DFT results

IrGa$_4$Al (space group I4/mcm) | PET-MAD-S 1.6 (machine-learned potential) | shear modulus (Hill average) 56.27 GPa | Young's modulus (Hill average) 142.5 GPa | elastic constant C11 190.1 GPa | elastic constant C12 37.45 GPa | elastic constant C13 53.37 GPa | elastic constant C33 259.3 GPa
YTiPd$_6$ (space group Pmm2) | SevenNet-l3i5 (machine-learned potential) | shear modulus (Hill average) 35.86 GPa | Young's modulus (Hill average) 99.55 GPa | Poisson's ratio (Hill average) 0.388 | longitudinal speed of sound in a polycrystal 4.503 km/s | transverse speed of sound in a polycrystal 1.927 km/s | elastic Debye temperature 253.8 K
V$_5$Mn$_6$Si (space group Cmmm) | MACE-MPA-0 (machine-learned potential) | shear modulus (Hill average) 110.5 GPa | Young's modulus (Hill average) 287.4 GPa | Poisson's ratio (Hill average) 0.300 | longitudinal speed of sound in a polycrystal 7.333 km/s | transverse speed of sound in a polycrystal 3.921 km/s | elastic Debye temperature 572.9 K
MoCu$_3$RuNi$_3$ (space group Cm) | SevenNet-0 (machine-learned potential) | shear modulus (Hill average) 48.81 GPa | Young's modulus (Hill average) 135.4 GPa | highest zone-centre vibration of the computed cell 295.5 cm⁻¹ | energy relative to the Pmm2 order -7.235 meV/atom | Poisson's ratio (Hill average) 0.387 | longitudinal speed of sound in a polycrystal 5.270 km/s
Zr$_4$As$_3$O (space group Cmmm) | SevenNet-l3i5 (machine-learned potential) | shear modulus (Hill average) 36.26 GPa | Young's modulus (Hill average) 99.02 GPa | Poisson's ratio (Hill average) 0.365 | longitudinal speed of sound in a polycrystal 5.071 km/s | transverse speed of sound in a polycrystal 2.336 km/s | elastic Debye temperature 294.1 K
Co$_2$NiPtAl$_4$ (space group Pmm2) | MACE-MPA-0 (machine-learned potential) | shear modulus (Hill average) 63.38 GPa | Young's modulus (Hill average) 170.7 GPa | Poisson's ratio (Hill average) 0.347 | longitudinal speed of sound in a polycrystal 5.828 km/s | transverse speed of sound in a polycrystal 2.824 km/s | elastic Debye temperature 406.9 K
FeP (space group I4/mmm) | PET-OMat-S (machine-learned potential) | shear modulus (Hill average) 37.05 GPa | Young's modulus (Hill average) 104.8 GPa | Poisson's ratio (Hill average) 0.415 | longitudinal speed of sound in a polycrystal 6.572 km/s | transverse speed of sound in a polycrystal 2.505 km/s | elastic Debye temperature 367.4 K
MgTi$_3$Co$_4$ (space group R$\bar{3}$m) | SevenNet-0 (machine-learned potential) | shear modulus (Hill average) 38.95 GPa | Young's modulus (Hill average) 105.5 GPa | elastic constant C11 203.3 GPa | elastic constant C12 115.7 GPa | elastic constant C13 86.35 GPa | elastic constant C33 137.3 GPa
Zr$_5$Ru$_4$Co (space group P4/mmm) | SevenNet-l3i5 (machine-learned potential) | shear modulus (Hill average) 31.90 GPa | Young's modulus (Hill average) 90.19 GPa | elastic constant C11 229.3 GPa | elastic constant C12 148.2 GPa | elastic constant C13 147.0 GPa | elastic constant C33 224.0 GPa
RuPt$_3$Al$_4$ (space group P4/mmm) | MACE-MPA-0 (machine-learned potential) | shear modulus (Hill average) 69.37 GPa | Young's modulus (Hill average) 187.9 GPa | elastic constant C11 309.6 GPa | elastic constant C12 144.2 GPa | elastic constant C13 191.3 GPa | elastic constant C33 261.5 GPa
Sc5Fe4Ga (space group P4/mmm) | PET-OMat-S (machine-learned potential) | shear modulus (Hill average) 41.39 GPa | Young's modulus (Hill average) 105.5 GPa | elastic constant C11 131.4 GPa | elastic constant C12 44.89 GPa | elastic constant C13 51.95 GPa | elastic constant C33 143.1 GPa
RbGaBiH (space group P3m1) | PBEsol | shear modulus (Hill average) 13.62 GPa | Young's modulus (Hill average) 34.20 GPa | elastic constant C11 59.76 GPa | elastic constant C12 20.87 GPa | elastic constant C13 11.34 GPa | elastic constant C33 25.51 GPa
CoNi$_4$Fe$_3$ (space group Cmm2) | PET-OMat-S (machine-learned potential) | shear modulus (Hill average) 72.13 GPa | Young's modulus (Hill average) 190.0 GPa | Poisson's ratio (Hill average) 0.317 | longitudinal speed of sound in a polycrystal 5.601 km/s | transverse speed of sound in a polycrystal 2.898 km/s | elastic Debye temperature 432.4 K
FrKNaSb (space group P$\bar{3}$m1) | r2SCAN | shear modulus (Hill average) 7.45 GPa | Young's modulus (Hill average) 18.27 GPa | elastic constant C11 27.74 GPa | elastic constant C12 8.26 GPa | elastic constant C13 7.24 GPa
C$_5$H$_5$Br$_3$GaN (space group P2$_1$/c) | PET-MAD-S 1.6+D3(BJ) (machine-learned potential) | shear modulus (Hill average) 4.60 GPa | Young's modulus (Hill average) 11.71 GPa | Poisson's ratio (Hill average) 0.272
Sc3Ni2Cd (space group P4/mmm) | PET-OMat-S (machine-learned potential) | shear modulus (Hill average) 39.04 GPa | Young's modulus (Hill average) 101.6 GPa | elastic constant C11 139.2 GPa | elastic constant C12 56.99 GPa | elastic constant C13 65.59 GPa | elastic constant C33 114.6 GPa
ScHf$_2$NbC$_4$ (space group P2/m) | PET-OMAD-S (machine-learned potential) | shear modulus (Hill average) 159.0 GPa | Young's modulus (Hill average) 387.2 GPa | Poisson's ratio (Hill average) 0.218 | longitudinal speed of sound in a polycrystal 6.807 km/s | transverse speed of sound in a polycrystal 4.089 km/s | elastic Debye temperature 590.6 K
Cu3Cd2AsO6 (space group C2/m) | MACE-MPA-0 (machine-learned potential) | shear modulus (Hill average) 31.57 GPa | Young's modulus (Hill average) 86.16 GPa | Poisson's ratio (Hill average) 0.365 | longitudinal speed of sound in a polycrystal 5.011 km/s | transverse speed of sound in a polycrystal 2.312 km/s | elastic Debye temperature 323.8 K
MgHg3SSe3 (space group P3m1) | PET-OMat-S (machine-learned potential) | shear modulus (Hill average) 14.87 GPa | Young's modulus (Hill average) 40.07 GPa | elastic constant C11 64.71 GPa | elastic constant C12 37.16 GPa | elastic constant C13 29.20 GPa | elastic constant C33 73.54 GPa
BaInSn4 (space group Immm) | MACE-MPA-0 (machine-learned potential) | shear modulus (Hill average) 14.55 GPa | Young's modulus (Hill average) 38.08 GPa | Poisson's ratio (Hill average) 0.309 | longitudinal speed of sound in a polycrystal 2.859 km/s | transverse speed of sound in a polycrystal 1.503 km/s | elastic Debye temperature 158.9 K
La$_4$GeAsSe$_2$ (space group Imma), Imma site ordering, fraction of unlike pairs = 62% | SevenNet-0 (machine-learned potential) | shear modulus (Hill average) 22.33 GPa | Young's modulus (Hill average) 59.95 GPa | highest zone-centre vibration of the computed cell 165.0 cm⁻¹ | energy relative to the P2/m order 3.226 meV/atom | Poisson's ratio (Hill average) 0.343 | longitudinal speed of sound in a polycrystal 3.923 km/s
In$_6$GaSb$_7$ (space group R3) | MACE-MPA-0 (machine-learned potential) | shear modulus (Hill average) 18.64 GPa | Young's modulus (Hill average) 48.72 GPa | elastic constant C11 72.64 GPa | elastic constant C12 29.36 GPa | elastic constant C13 23.95 GPa | elastic constant C33 78.56 GPa
FeNiZn$_4$Cd$_2$ (space group P4/mmm) | MACE-MPA-0 (machine-learned potential) | shear modulus (Hill average) 37.03 GPa | Young's modulus (Hill average) 98.59 GPa | elastic constant C11 161.8 GPa | elastic constant C12 48.80 GPa | elastic constant C13 82.05 GPa | elastic constant C33 127.0 GPa
TbPdC$_2$ (space group Amm2) | SevenNet-0 (machine-learned potential) | shear modulus (Hill average) 43.85 GPa | Young's modulus (Hill average) 118.2 GPa | Poisson's ratio (Hill average) 0.347 | longitudinal speed of sound in a polycrystal 4.664 km/s | transverse speed of sound in a polycrystal 2.255 km/s | elastic Debye temperature 313.6 K
CdInSbS (space group R3m) | MACE-MPA-0 (machine-learned potential) | shear modulus (Hill average) 16.16 GPa | Young's modulus (Hill average) 43.11 GPa | elastic constant C11 66.42 GPa | elastic constant C12 32.25 GPa | elastic constant C13 26.97 GPa | elastic constant C33 84.00 GPa
SrMg$_5$Se$_6$ (space group C2/m) | PET-OMat-S (machine-learned potential) | shear modulus (Hill average) 35.03 GPa | Young's modulus (Hill average) 86.36 GPa | Poisson's ratio (Hill average) 0.233 | longitudinal speed of sound in a polycrystal 4.908 km/s | transverse speed of sound in a polycrystal 2.896 km/s | elastic Debye temperature 337.8 K
Zn$_6$SSe$_2$Te$_3$ (space group Amm2) | Stillinger-Weber (force field) | shear modulus (Hill average) 32.45 GPa | Young's modulus (Hill average) 85.72 GPa | highest zone-centre vibration of the computed cell 412.0 cm⁻¹ | energy relative to the Pmm2 order 0.330 meV/atom | Poisson's ratio (Hill average) 0.321 | longitudinal speed of sound in a polycrystal 4.813 km/s
TiPtPb (space group F-43m), on the lattice of HfPtPb | vdW-DF3-opt2 | shear modulus (Hill average) 37.41 GPa | Young's modulus (Hill average) 98.80 GPa | elastic constant C11 135.1 GPa | elastic constant C12 70.11 GPa | elastic constant C44 41.11 GPa
UCo$_4$Ga (space group F$\bar{4}$3m) | PET-OMat-S (machine-learned potential) | shear modulus (Hill average) 48.61 GPa | Young's modulus (Hill average) 133.6 GPa | elastic constant C11 221.3 GPa | elastic constant C12 155.7 GPa | elastic constant C44 63.31 GPa | Poisson's ratio (Hill average) 0.375
Ti4Zr4CN (space group C2/m) | PET-OMat-S (machine-learned potential) | shear modulus (Hill average) 35.67 GPa | Young's modulus (Hill average) 96.75 GPa | Poisson's ratio (Hill average) 0.356 | longitudinal speed of sound in a polycrystal 5.284 km/s | transverse speed of sound in a polycrystal 2.496 km/s | elastic Debye temperature 325.9 K
Ba$_7$In$_3$O$_2$ (space group Cmmm) | SevenNet-l3i5 (machine-learned potential) | shear modulus (Hill average) 11.41 GPa | Young's modulus (Hill average) 30.01 GPa | Poisson's ratio (Hill average) 0.315 | longitudinal speed of sound in a polycrystal 2.807 km/s | transverse speed of sound in a polycrystal 1.460 km/s | elastic Debye temperature 149.3 K
YbNi$_2$O$_4$ (space group C2/m) | PET-OMat-S (machine-learned potential) | shear modulus (Hill average) 33.65 GPa | Young's modulus (Hill average) 93.78 GPa | highest zone-centre vibration of the computed cell 629.2 cm⁻¹ | Poisson's ratio (Hill average) 0.393 | longitudinal speed of sound in a polycrystal 5.243 km/s | transverse speed of sound in a polycrystal 2.198 km/s